DFT results

1. BeHg3Zn2Te6 (space group #8), neutral vacancy on the Zn sublattice (site 2 of 2), 36-atom cell, chemical potentials of the pure elements: PBEsol+D3(BJ) (remark: doubtful: it includes the strain energy of another functional's geometry) formation energy 1.9 eV
2. RbAuS2O8 (space group #2), neutral interstitial Cu, 36-atom cell, chemical potentials of the pure elements: DFT-LDA (remark: doubtful: it includes the strain energy of another functional's geometry) formation energy 0.6 eV
3. Mg2GaGe (space group P21/m), neutral Ga interstitial, 32-atom cell, from the pure elements: SG4 (remark: doubtful: it includes the strain energy of another functional's geometry) formation energy 1.0 eV
4. LaAuAs (space group #156), neutral vacancy on the La sublattice, 27-atom cell, chemical potentials of the pure elements: GGA-PBEsol formation energy 3.2 eV
5. InGa2Te4 (space group #82), neutral vacancy on the Ga sublattice, 35-atom cell, chemical potentials of the pure elements: GGA-PBEsol formation energy -0.9 eV
6. In2GaPAs2 (space group #6), neutral vacancy on the P sublattice (next to 3 Ga and 1 In), 24-atom cell, chemical potentials of the pure elements: GGA-PBEsol formation energy 2.4 eV
7. SrCaRu2Ge2 (space group #99), neutral Ru interstitial, 24-atom cell, chemical potentials of the pure elements: HSE (remark: doubtful: it includes the strain energy of another functional's geometry) formation energy 2.6 eV
8. Ga2Al5PAs6 (space group Cm), neutral P-on-Ga antisite (next to 3 As and 1 P), 28-atom cell, from the pure elements: r²SCAN+D4 formation energy 2.8 eV
9. Hf5C3Sn2 (space group #12), neutral vacancy on the Sn sublattice, 30-atom cell, chemical potentials of the pure elements: r²SCAN formation energy 2.6 eV
10. Ca2AgGa6Sn (space group P-4m2), neutral Sn-on-Ga antisite (site 3 of 4), 30-atom cell, from the pure elements: GGA-PBEsol formation energy 0.7 eV
11. Nb6WC2N5 (space group #1), neutral N on the C site (next to 6 Nb), 28-atom cell, chemical potentials of the pure elements: DFT-LDA (remark: doubtful: it includes the strain energy of another functional's geometry) formation energy -2.9 eV
12. ordered Sn0.25Si0.75O2 (space group #5), neutral vacancy on the Si sublattice (site 1 of 2), 24-atom cell, chemical potentials of the pure elements: DFT-LDA (remark: doubtful: it includes the strain energy of another functional's geometry) formation energy 16.9 eV
13. Mg6ZnAl (space group #187), neutral Al on the Zn site, 48-atom cell, chemical potentials of the pure elements: SG4 formation energy 0.2 eV
14. TaNb4Cu4Si4 (space group #87), neutral vacancy on the Nb sublattice, 26-atom cell, chemical potentials of the pure elements: DFT-LDA (remark: doubtful: it includes the strain energy of another functional's geometry) formation energy 4.0 eV
15. ordered Mn3Ge0.5Si0.5 (space group #123), neutral vacancy on the Mn sublattice (next to 4 Ge and 8 Mn), 32-atom cell, chemical potentials of the pure elements: PET-OMat-S (machine-learned potential) formation energy 1.5 eV
16. ZrTi3Sb2P2 (space group P3m1), neutral Zr-on-Sb antisite (next to 3 Ti and 3 Zr), 32-atom cell, from the pure elements: MS-PBEl (remark: doubtful: it includes the strain energy of another functional's geometry) formation energy 3.6 eV
17. Ba3Sc2NbO9 (space group P-3m1), neutral Nb-on-Sc antisite, 30-atom cell, from the pure elements: r²SCAN formation energy -3.3 eV
18. La2Rh3Ge (space group #166), neutral La on the Rh site, 24-atom cell, chemical potentials of the pure elements: HSE (remark: doubtful: it includes the strain energy of another functional's geometry) formation energy 3.4 eV
19. TaMnIrRh (space group I-4m2), neutral Ir-on-Mn antisite, 32-atom cell, from the pure elements: r²SCAN (remark: doubtful: it relaxed to a cell whose proportions differ from the given one's by over 8%) formation energy 0.3 eV
20. TiTaB3 (space group #63), neutral vacancy on the B sublattice (site 3 of 3), 50-atom cell, chemical potentials of the pure elements: r²SCAN formation energy 3.1 eV
21. Ca2Pd4InSb3 (space group #115), neutral In on the Pd site (site 3 of 3), 30-atom cell, chemical potentials of the pure elements: BEEF-vdW (remark: doubtful: it includes the strain energy of another functional's geometry) formation energy 1.8 eV
22. Ca2Cu6P5 (space group #139), neutral vacancy on the P sublattice (site 3 of 3), 26-atom cell, chemical potentials of the pure elements: PET-MAD-S 1.6 (machine-learned potential) formation energy 1.5 eV
23. ordered ZnSe0.125Te0.875 (space group #156), neutral interstitial H, 48-atom cell, chemical potentials of the pure elements: r²SCAN+D3(BJ)-ATM (remark: doubtful: it includes the strain energy of another functional's geometry) formation energy 2.0 eV
24. Zr2NiSi3 (space group #69), neutral Ni on the Si site (site 2 of 2), 24-atom cell, chemical potentials of the pure elements: MS-PBEl (remark: doubtful: it includes the strain energy of another functional's geometry) formation energy 0.2 eV
25. RuRh5Pd2 (space group #139), neutral Pd on the Rh site (next to 4 Pd, 6 Rh and 2 Ru), 32-atom cell, chemical potentials of the pure elements: MACE-MPA-0 (machine-learned potential) formation energy 0.1 eV
26. Zr7C2N5 (space group #2), neutral vacancy on the N sublattice (site 1 of 3), 28-atom cell, chemical potentials of the pure elements: HSE (remark: doubtful: it includes the strain energy of another functional's geometry) formation energy 3.1 eV
27. Ga6NP3As2 (space group #6), neutral P interstitial, 24-atom cell, chemical potentials of the pure elements: r²SCAN+D3(BJ) formation energy 1.5 eV
28. MgPd3Au12 (space group P4/mmm), neutral N interstitial, 32-atom cell, from the pure elements: GGA-PBEsol formation energy 2.8 eV
29. Rb2Zn3O4 (space group #15), neutral vacancy on the Zn sublattice (site 2 of 2), 36-atom cell, chemical potentials of the pure elements: HSE (remark: doubtful: it includes the strain energy of another functional's geometry) formation energy 6.1 eV
30. CrTi2ZrN4 (space group #123), neutral vacancy on the Zr sublattice, 32-atom cell, chemical potentials of the pure elements: r²SCAN+rVV10 formation energy 4.3 eV
31. SnSi2 (space group #10), neutral interstitial H, 24-atom simulation cell, Si-rich chemical potentials: r²SCAN+rVV10 (remark: doubtful: it includes the strain energy of another functional's geometry) formation energy 1.2 eV
32. CaYPd6 (space group #187), neutral Ca on the Pd site (site 2 of 2), 24-atom cell, chemical potentials of the pure elements: MACE-MPA-0 (machine-learned potential) formation energy 0.2 eV